DFT results

## Sr2Si2O5(OH)2·H2O [Fdd2]
r²SCAN shifted to the HSE06 gap results
direct-transition absorption onset at α = 1 × 10⁴ cm⁻¹: 7.29 eV
calculated blueshift of the absorption onset from the bandgap: 0.49 eV
direct-transition absorption onset at α = 10 × 10⁴ cm⁻¹: 8.23 eV
direct contribution to the absorption coefficient at 589 nm: 0.00 per μm
ideal solar cell efficiency for a 0.5 μm thick absorber with direct absorption only: 0.0 %

## LaCeS2F2 [P4mm]
r²SCAN shifted to the HSE06 gap results
calculated blueshift of the absorption onset from the bandgap: 0.02 eV
direct-transition absorption onset at α = 10 × 10⁴ cm⁻¹: 4.72 eV
direct contribution to the absorption coefficient at 589 nm: 0.00 per μm
ideal solar cell efficiency for a 0.5 μm thick absorber with direct absorption only: 15.5 %

## YMnGa4 [Pmma]
DFT-r2SCAN results
average Bader volume of Y: 16.3 Å³
average Bader volume of Mn: 14.0 Å³
average Bader volume of Ga: 18.9 Å³

## UMoO6 (uranyl molybdate) [P21/c]
r²SCAN shifted to the HSE06 gap results
direct-transition absorption onset at α = 1 × 10⁴ cm⁻¹: 4.27 eV
calculated blueshift of the absorption onset from the bandgap: 0.09 eV
direct-transition absorption onset at α = 10 × 10⁴ cm⁻¹: 4.36 eV
direct contribution to the absorption coefficient at 589 nm: 0.00 per μm
ideal solar cell efficiency for a 0.5 μm thick absorber with direct absorption only: 0.0 %

## Sr2MgAu3As4 [P-4m2]
DFT-r2SCAN results
enthalpy of formation: -0.68 eV atom⁻¹

## CuAgZn2 [I-4m2]
DFT-r2SCAN results
Cu-site Vzz: -1.80 ×10²¹ V/m²
EFG asymmetry (Cu): 0.00
magnitude of e²qQ/h at the Cu site: 9.57 MHz
highest NQR transition frequency for Cu: 4.78 MHz
Ag-site Vzz: -4.09 ×10²¹ V/m²
EFG asymmetry (Ag): 0.00

## ZrV(PO4)2 [C2/m]
r²SCAN+U shifted to the HSE06 gap results
static refractive index n(0): 1.83
high-frequency dielectric constant ε∞: 3.33
refractive index at a wavelength of 589 nm: 1.89
long-wavelength birefringence: 0.144
birefringence at 589 nm: 0.227
direct-transition absorption onset at α = 1 × 10⁴ cm⁻¹: 2.72 eV

## CaBi2PdO6 [R3]
DFT-r2SCAN results
V/N: 14.1 Å3/atom

## Li4CrPaO6 [C2]
r²SCAN+U results
hole eff. mass (15° from c): 9.6 m0
hole effective mass along b: 14 m0
hole eff. mass (15° from bc-plane normal): 39 m0

## YAlSe3 [Cmc21]
r²SCAN+rVV10 shifted to the HSE06 gap results
static refractive index n(0): 2.39
high-frequency dielectric constant ε∞: 5.73
refractive index at a wavelength of 589 nm: 2.55
long-wavelength birefringence: 0.096
birefringence at 589 nm: 0.124
direct-transition absorption onset at α = 1 × 10⁴ cm⁻¹: 2.95 eV

## TaPd12In3 [P4/mmm]
DFT-r2SCAN results
reflectance at a wavelength of 450 nm: 56 %
reflectance at a wavelength of 550 nm: 65 %
reflectance at a wavelength of 633 nm: 68 %
reflectance at a wavelength of 650 nm: 68 %

## C21H30CuF6Sb [R3], Sb-121 Moessbauer spectrometry
r²SCAN+rVV10 results
Sb Mössbauer shift δ (w.r.t. InSb): 9.94 mm/s
antimony nuclear quadrupole coupling e²Qq: 0.19 mm/s
Sb-site Vzz: -0.44 ×10²¹ V/m²
EFG asymmetry (Sb): 0.00

## Cu3Sb2 [Ibam]
DFT-r2SCAN results
bare conduction-electron plasma energy Ep: 6.55 eV
lowest principal unscreened plasma frequency: 5.84 eV
lowest bulk plasmon energy: 15.50 eV
Q_LSP (−ε′/ε″) at 633 nm: 0.71
solar absorptance of an opaque sample: 28 %
luminous transmittance T_lum for a 10 nm thin film: 30 %

## Ca3PtGa3 [C2/m]
DFT-r2SCAN results
Ca 3d projected DOS at the Fermi level (states/eV per Ca atom): 0.41
Pt 5d projected DOS at the Fermi level (states/eV per Pt atom): 0.23
Ga 4s projected DOS at the Fermi level (states/eV per Ga atom): 0.033
Ga 4p projected DOS at the Fermi level (states/eV per Ga atom): 0.81

## Ba2Pd5Zn12 [R-3m]
DFT-r2SCAN results
reflectance at a wavelength of 450 nm: 55 %
reflectance at a wavelength of 550 nm: 62 %
reflectance at a wavelength of 633 nm: 68 %
reflectance at a wavelength of 650 nm: 69 %

## CuAlCr4Te8 [F-43m]
r²SCAN+rVV10 results
3d-projected electron count per Cu site in the occupied bands: 9.8
barycentre of the filled part of the Cu 3d band referenced to the valence band edge Ev: -2.44 eV
3p-projected electron count per Al site in the occupied bands: 1.8
3d-projected electron count per Cr site in the occupied bands: 4.8
barycentre of the filled part of the Cr 3d band referenced to the valence band edge Ev: -2.43 eV
5s-projected electron count per Te site in the occupied bands: 1.7

## SrAg2BiSb [P4/nmm]
r²SCAN+rVV10 results
V/N: 26.8 Å3/atom

## YbSbO3 [R-3]
DFT-r2SCAN results
mass per unit volume: 7.55 g/cc

## CuFeAu2O6 [C2/c]
r²SCAN+U results
G-modulus: 67.9 GPa
elastic modulus: 175 GPa
ν: 0.29
mass per unit volume: 8.74 g/cc
incompressibility K: 134 GPa
universal anisotropy index A^U: 0.60

## ZnIn2F4 [I4/mmm]
DFT-r2SCAN results
electron band mass: 0.43 m0

## KFeNpN3 [P-1]
DFT-r2SCAN results
enthalpy of formation: -0.74 eV atom⁻¹

## C15H15NO2 [P-1]
r²SCAN+SOC results
valence-band spin splitting: 0.00 meV
linear-in-k valence-band spin-splitting parameter: 0.00 eV Å
conduction-band spin splitting: 0.00 meV
conduction-band spin-splitting constant α: 0.00 eV Å

## IrAgBi6 [C2/m]
r²SCAN+rVV10 results
density of states at the Fermi level: 0.44 per eV per atom

## Sc3NiIn [P63/mmc]
DFT-r2SCAN results
average Bader charge of Sc: 1.34 e
average Bader charge of Ni: -1.76 e
average Bader charge of In: -2.26 e